Simulation summary

Crystal  Symmetry  System  Functional  Remark  Result  measured
GaScZr$_{5}$Te$_{2}$  Amm2, orthorhombic  -  r²SCAN  -  volume 21.8 Å^3/atom  -
SiGe  P3m1, trigonal  P incorporated on the Si sublattice (next to 3 Ge and 1 Si), on 1 of 12 sublattice sites  PBE  doubtful  total spin moment per cell 0.367 Bohr magnetons; highest spin magnetic moment among all atomic sites 0.024 Bohr magnetons  -
W$_{2}$MoTi$_{3}$Se$_{12}$  P$\bar{6}$2m, hexagonal  -  LDA  doubtful: it includes the strain energy of another functional's geometry  energy of mixing ΔE$_{mix}$ (reference states: TiMoSe$_{4}$ and TiWSe$_{4}$, both in space group P$\bar{6}$m2) -0.540 meV/atom  -
Ga2AlP3  Imm2  neutral H interstitial, 30-atom cell, from the pure elements  PET-OMAD-S (machine-learned potential)  -  formation energy 0.96 eV  -
HfTiS2Se2  Pm  -  PBE+D3(BJ)  -  D(E) averaged from about 0.4 eV below to about 0.4 eV above E$_{F}$ 0.191 states/eV per atom  -
InBP$_{2}$  R3m, rhombohedral  -  PBE  -  volume 18.5 Å^3/atom  -
MoWTe$_{4}$  P2$_{1}$/m, monoclinic  -  r²SCAN  -  D(E) averaged from about 0.4 eV below to about 0.4 eV above E$_{F}$ 0.289 states/eV per atom  -
Al$_{2}$Ga$_{2}$PdGe  R3m, rhombohedral  -  PBEsol  -  D(E) averaged from about 0.4 eV below to about 0.4 eV above E$_{F}$ 0.325 states/eV per atom  -
Ta2O5  Cmmm  (010) surface, 6.6 Å film  SCAN  -  calculated band gap 2.31 eV  bulk Ta2O5 (phase not stated): band gap = 4.2 eV (300 K)
Na6AsPS8  P-4  -  HSE06@PBE  -  calculated widest band gap in the vicinity of the Fermi level 2.844 eV; calculated E$_{LUMO}$ − E$_{HOMO}$ 2.844 eV  -
CrMoS$_{4}$  P$\bar{6}$m2, hexagonal  neutral Cr on the S site (next to 3 Cr), simulation box of 24 atoms  rev-vdW-DF2+U  -  total spin moment per cell 15.99 Bohr magnetons; highest spin magnetic moment among all atomic sites 4.464 Bohr magnetons  -
Al$_{3}$GaIn$_{2}$P$_{5}$N  P31m, trigonal  -  SevenNet-0 (machine-learned potential)  -  E$_{form}$ -0.41 eV per atom  -
Hf$_{3}$SSe$_{5}$  R3, rhombohedral  freestanding sheet, 2 ML  HSE06@PBE  -  calculated band gap 1.45 eV  -
Au$_{2}$Mn  I4/mmm, tetragonal  (001) face, slab thickness = 17.4 Å  PBE  -  D(E) averaged from about 0.2 eV below to about 0.2 eV above E$_{F}$ 0.438 states/eV per atom; spin polarization ratio near the Fermi energy -34.42 %; highest spin magnetic moment among all atomic sites 3.971 Bohr magnetons  -
Mo$_{2}$TaN$_{3}$  Pmm2, orthorhombic  neutral N-site vacancy (site 3 of 4), simulation box of 24 atoms  PBE  -  D(E) averaged from about 0.4 eV below to about 0.4 eV above E$_{F}$ 0.405 states/eV per atom  -
YAlN2  P3m1  -  PBEsol  -  volume 14.1 Å^3/atom  -